| Formula | Space group | System | Functional | Result |
|---|---|---|---|---|
| trigonal lithium hexafluorostannate | P-31m | - | SevenNet-0 (machine-learned potential) | polycrystalline shear modulus in the Voigt-Reuss-Hill approximation 33.52 GPa; VRH Young's modulus 83.94 GPa; elastic modulus C11 94.66 GPa; elastic modulus C12 31.50 GPa; elastic modulus C13 39.36 GPa; elastic modulus C33 98.87 GPa |
| monoclinic ordered Ge₀.₁₂₅Si₀.₈₇₅ | Pm | in the unit cell of PbSi₇ | r2SCAN meta-GGA | polycrystalline shear modulus in the Voigt-Reuss-Hill approximation 61.99 GPa; VRH Young's modulus 141.3 GPa; VRH Poisson's ratio 0.140; v_L (polycrystal) 7.653 km/s; shear sound speed (polycrystalline) 4.952 km/s |
| NbGaC2 | P-3m1 | - | PET-OMAD-S (machine-learned potential) | polycrystalline shear modulus in the Voigt-Reuss-Hill approximation 63.17 GPa; VRH Young's modulus 169.0 GPa; elastic modulus C11 291.6 GPa; elastic modulus C12 183.7 GPa; elastic modulus C13 111.8 GPa; elastic modulus C33 212.7 GPa |
| monoclinic Pb₃CGe₂ | Cm | - | PET-MAD-S 1.6 (machine-learned potential) | polycrystalline shear modulus in the Voigt-Reuss-Hill approximation 21.65 GPa; VRH Young's modulus 57.00 GPa |